| Crystal | Space group | Theory | Volume per atom [Å³/atom] |
|---|---|---|---|
| NbMo2WSe8 | Pmm2, orthorhombic | rVV10 | 21.7 |